Computed values

## a-InGaZnO4 at a low density of 4.75 g/cm³, Ga atom (bonded to 4 O at 1.82 to 1.87 Å) (the lower in coupling of 2 such), defect-free, quenched sample 5
r²SCAN with semicore states results
remark: such values missed their lab check; a learned potential made the glass
⁷¹Ga quadrupolar coupling constant C_Q: -13.8 MHz